{"compound": "silicon carbide (SiC)", "space_group": "No. 156", "method": "MACE-MPA-0 (machine-learned potential)", "energy relative to the P63mc structure [meV/atom]": 0.96}